Ti2AlC in P63/mmc, Be on Ti's site | r2SCAN | q_Bader(Be) 1.59 e | Be magnetic moment 0 μB | Ω_rel -3.7 Å^3 | closest Be-C contact 1.90 Å
zinc-blende GaAs in F-43m, Be on Ga's site next to interstitial Li, charge 0, atom: Be with 4 As at 2.24 to 2.35 Å and 1 Li at 2.41 Å, part of the defect | r2SCAN | ground-state Bader charge of Be 1.52 e